First-principles data

compound & system & functional & remark & unrelaxed binding energy of HfF (cost of removal as a neutral unit, all atoms fixed) [eV] \\
\hline
fluorinated m-HfO$_{2}$(-111) slab with F coverage of 18.3 nm⁻² & recoil ejection of HfF from the surface, collective outward surface-normal kick of HfF, 4 Hf-O and 4 Hf-F substrate bonds, Hf 2.02 Å below the highest atom, 1.31 nm² cell, 0 K & r²SCAN & not checked against measurements & 20.39 \\